Within PBEsol, the neutral point defect Pd(Ga) in LiPdGa2 [Fm-3m] (32-site supercell, all Δμ = 0 relative to the elemental phases) is found to have a formation energy E_f of -0.2 eV.
Within PBE, the neutral point defect Al(Li) in LiAlO2 [P4_12_12] (32-site supercell, all Δμ = 0 relative to the elemental phases) (remark: doubtful: it includes the strain energy of another functional's geometry) is found to have a formation energy E_f of 4.0 eV.
The neutral point defect Va(In) in ordered InP0.75Sb0.25 [P-43m] (32-site supercell, all Δμ = 0 relative to the elemental phases) was studied in LDA (remark: doubtful: it includes the strain energy of another functional's geometry), where its formation energy E_f equals 3.1 eV.
A neutral Ge-on-Ti antisite in TiGeSi [C2/c] (36-atom cell, from the pure elements) was studied in PBE, where its formation energy E_f equals 4.1 eV.
A neutral Nb vacancy in TiNbCN [R3m] (28-atom cell, from the pure elements) was studied in PBE, where its formation energy E_f equals 3.3 eV.
The neutral point defect Se(Sb) (6-fold site) in Sb2SSeTe [R3m] (35-site supercell, all Δμ = 0 relative to the elemental phases) was studied in PBE+D3 (remark: doubtful: it includes the strain energy of another functional's geometry), where its formation energy E_f equals 1.5 eV.
Within MACE-MPA-0+D3(BJ) (machine-learned potential), the neutral point defect Li(i) in antiperovskite Li3OBr (40-site supercell, all Δμ = 0 relative to the elemental phases) is found to have a formation energy E_f of 0.3 eV.
Within PET-OMat-S (machine-learned potential), the neutral point defect Va(Se) in HfSeTe [P3m1] (27-site supercell, all Δμ = 0 relative to the elemental phases) (remark: doubtful: it includes the strain energy of another functional's geometry) is found to have a formation energy E_f of 3.3 eV.
A neutral O vacancy (next to 1 Hf and 3 Mg) in Mg4HfTiO8 [C2/m] (28-atom cell, from the pure elements) was studied in PBEsol, where its formation energy E_f equals 6.5 eV.
The neutral point defect Va(Li) (site 3 of 6) in Li11Mg [P-6m2] (Li-rich limit, 48-atom supercell) was studied in PBEsol, where its formation energy E_f equals 0.6 eV.
The neutral point defect Va(Se) in Cd2HgSeTe2 [P3m1] (24-site supercell, all Δμ = 0 relative to the elemental phases) was studied in PW91 (remark: doubtful: it includes the strain energy of another functional's geometry), where its formation energy E_f equals 2.5 eV.
Within MACE-MPA-0 (machine-learned potential), the neutral point defect Va(Ba) in Ba2SrHf3O9 [P2/m] (30-site supercell, all Δμ = 0 relative to the elemental phases) is found to have a formation energy E_f of 7.6 eV.
The neutral point defect Va(O) in rutile SnO2 (O-rich limit, 24-atom supercell) was studied in MACE-MPA-0+D3(BJ) (machine-learned potential), where its formation energy E_f equals 4.6 eV.
Within PBE, the neutral point defect Va(W) in ordered W0.5Mo0.5O3 [P4mm] (32-site supercell, all Δμ = 0 relative to the elemental phases) (remark: doubtful: it includes the strain energy of another functional's geometry) is found to have a formation energy E_f of 16.1 eV.
The neutral point defect Sc(i) in ScAgGe [P31m] (27-site supercell, all Δμ = 0 relative to the elemental phases) was studied in PET-OMAD-S (machine-learned potential) (remark: doubtful: a label or description may not fit the structure that was computed), where its formation energy E_f equals 2.9 eV.
The neutral point defect Au(As) (3-fold site) in BaAuInAs2 [P3m1] (30-site supercell, all Δμ = 0 relative to the elemental phases) was studied in PBE+D3(BJ) (remark: doubtful: it includes the strain energy of another functional's geometry), where its formation energy E_f equals 1.1 eV.
Within PBE+D3, the neutral point defect O(i) in Ag3CuI4 [P-43m] (32-site supercell, all Δμ = 0 relative to the elemental phases) (remark: doubtful: it includes the strain energy of another functional's geometry) is found to have a formation energy E_f of 0.6 eV.
Within PBEsol, the neutral point defect Va(W) in hP12-WB2 (B-rich limit, 48-atom supercell) (remark: doubtful: it includes the strain energy of another functional's geometry) is found to have a formation energy E_f of 1.4 eV.
The neutral point defect Va(Sb) in ordered In0.5Al0.5As0.75Sb0.25 [R3m] (32-site supercell, all Δμ = 0 relative to the elemental phases) was studied in MACE-MPA-0+D3(BJ) (machine-learned potential), where its formation energy E_f equals 0.5 eV.
The neutral point defect Va(La) in NaCl-type LaAs (La-rich limit, 32-atom supercell) was studied in PBE, where its formation energy E_f equals 6.5 eV.
Within MACE-MPA-0 (machine-learned potential), the neutral point defect As(Sb) (site 2 of 2) in ordered GaP0.25As0.25Sb0.5 [P3m1] (32-site supercell, all Δμ = 0 relative to the elemental phases) is found to have a formation energy E_f of -0.4 eV.
A neutral Ta-on-Nb antisite (site 1 of 2) in TaNb4N5 [P-6m2] (40-atom cell, from the pure elements) was studied in PBEsol, where its formation energy E_f equals 0.0 eV.
A neutral H interstitial in In3GaAl2N6 [P3m1] (36-atom cell, from the pure elements) was studied in LDA (remark: doubtful: it includes the strain energy of another functional's geometry), where its formation energy E_f equals 1.2 eV.
The neutral point defect Va(Si) (site 1 of 9) in Si3C [P3m1] (C-rich limit, 36-atom supercell) was studied in r2SCAN, where its formation energy E_f equals 0.2 eV.